Formula & Symmetry & System & Method & Result \\
\hline
Ba2O & P4/nmm & (100) surface, 12.6 Å film & PBEsol & surface energy 0.29 J/m2 \\
LiBaAs & P-6m2 & Y substituting for Ba, 1 in 8 & r²SCAN & calculated widest gap near the Fermi level 0.586 eV; calculated gap between filled and empty levels 0.088 eV \\
Rb$_{3}$TaS$_{2}$Se$_{2}$ & Fmm2, orthorhombic & point defect $\mathrm{As_{S}}$, 25% As & HLE17 & net spin moment of the cell 0.997 μB; largest spin moment on one atom 0.405 μB \\
Al$_{12}$Si & Im-3, cubic & (001) slab, 3.8 Å film & r²SCAN & mean distance to the nearest neighbour 2.740 Å; distance between the film's outermost nuclei 2.820 Å; shortest distance between two atoms 2.724 Å \\
V$_{7}$Ru & I4/mmm, tetragonal & (100) slab, 8.4 Å film & r²SCAN & mean distance to the nearest neighbour 2.479 Å; distance between the film's outermost nuclei 6.309 Å; shortest distance between two atoms 2.427 Å \\
Ni$_{2}$Al$_{3}$ & I4/mmm, tetragonal & - & r²SCAN & density of states within about 0.4 eV of the Fermi level 0.257 states/eV per atom \\
TiMoC & R3m & N substituting for C (site 2 of 2), 1 in 8 & r²SCAN & lattice constant a 5.957 Å; lattice constant c 14.71 Å; mean distance from the doped site to its 6 nearest neighbours 2.108 Å; change in volume per atom -0.710 % \\
WAl$_{5}$ & P6$_{3}$22, hexagonal & point defect $\mathrm{Nb_{W}}$, 1 in 6 & TPSS & density of states within about 0.4 eV of the Fermi level 0.188 states/eV per atom \\
Ti$_{6}$Pb$_{2}$O & P-3m1, trigonal & - & r²SCAN & energy of formation -0.77 eV/atom \\
MoO$_{2}$Cl$_{2}$ & Pmc2$_{1}$, orthorhombic & 2D sheet, 1 layer & rVV10 & cleavage energy 0.11 J/m2 \\
Au$_{16}$Al$_{7}$Ge & Cmmm, orthorhombic & middle pair & PBEsol & density of states within about 0.4 eV of the Fermi level 0.250 states/eV per atom; interaction energy of the pair (negative for attraction) -0.005 eV \\
Fe$_{2}$Co$_{3}$Pd$_{3}$ & P-4m2, tetragonal & neutral point defect $\mathrm{Fe_{Pd}}$ (next to 4 Co, 4 Fe and 4 Pd), 32-atom cell, from the pure elements & MACE-MPA-0 (machine-learned potential) & defect formation energy 0.37 eV \\